{"formula": "CsKH6SnO6", "sg": "R3", "xc": "DFT-r2SCAN", "remark": "doubtful", "hole conductivity effective mass (directional harmonic mean) [m₀]": 4.495}
{"formula": "GeSiO4", "sg": "P-421m", "case": "at 2.5 GPa", "xc": "DFT-r2SCAN", "hole conductivity effective mass (directional harmonic mean) [m₀]": 1.270}